Simulation summary

We ran PBEsol on tetragonal PdCo$_{8}$ in I4/mmm, no. 139 (ε$_{biax}$ = +3% in the (001) plane) and found that its atomic volume is 11 Å3/atom.
We ran r2SCAN on orthorhombic Sn$_{3}$ZnSe$_{4}$ in Amm2, no. 38 (keeping the Cd$_{3}$ZnSe$_{4}$ lattice) and found that its lowest optical phonon frequency at Γ (imaginary shown as negative) is -83.81 1/cm.
We ran HSE06 on Mg2Zn3S2Se3 in R3m (remark: doubtful: it includes the strain energy of another functional's geometry) and found that its ΔE$_{f}$ is -1.1 eV atom⁻¹.
When rhombohedral CoAuAg$_{2}$ in R3m, no. 160 is calculated with SOGGA, the magnetization M is 0.4 μB/atom.
We ran evGW0@r2SCAN on orthorhombic In$_{3}$AlP$_{2}$Sb$_{2}$ in Pmm2, no. 25 (keeping the In$_{3}$AlAs$_{2}$Sb$_{2}$ lattice) and found that its calculated band-gap energy is 0.5 eV.
We ran HSE06 on MgZnGe2As4 in Pc and found that its lowest optical phonon frequency at Γ (imaginary shown as negative) is 55.34 1/cm.
When rhombohedral Mg$_{2}$TiSnO$_{6}$ in R3, no. 146 is calculated with rigid-ion Morse (force field), the elastic stiffness coefficient c$_{44}$ is 54.86 GPa, the Γ-point frequency of the computational cell's topmost phonon branch is 772.4 1/cm, the ν (Hill average) is 0.296, the v$_{L}$ (polycrystal) is 7.359 km s⁻¹, the speed of sound (shear waves, polycrystal) is 3.963 km s⁻¹ and the θ$_{D}$ from elastic constants is 592.2 K.
When orthorhombic WCo in Pmma, no. 51 is calculated with PBEsol (remark: without LO-TO splitting), the highest optical phonon frequency at Γ is 269 1/cm.
When cubic Sr$_{2}$LuPO$_{6}$ in Fm$\bar{3}$m, no. 225 (initially R$\bar{3}$) is calculated with PBEsol, the atomic volume is 12 Å3/atom.
We ran PBEsol on KAg2SbSe4 in I-42m (-1% biaxial strain in the (100) plane) and found that its lowest optical phonon frequency at Γ (imaginary shown as negative) is -26.91 1/cm.
We ran rVV10 on CdHg2S3 in P1 and found that its avg. distance from Cd to its 2 NNs is 2.543 Å.
We ran rVV10 on HfZrPtSe6 in P3m1 and found that its lowest optical phonon frequency at Γ (imaginary shown as negative) is 20.46 1/cm.